According to RPBE, Au at the Σ17 (410)[001] symmetric tilt grain boundary in fcc Cu (one solute atom per 0.79 nm²) (remark: the same calculation in r2SCAN missed its lab check) has a min E_seg vs. substitutional solute in bulk Cu (E_seg < 0: segregation favored) of -0.58 eV.